* MnTi$_{2}$GeO$_{6}$ [P-3, no. 147]: r²SCAN+U enthalpy of formation -2.6 eV/atom